{"formula": "monoclinic Li2 S3 Ti1", "sg": "C2/m", "xc": "r2SCAN", "atomic volume [Å³ per atom]": 16.4}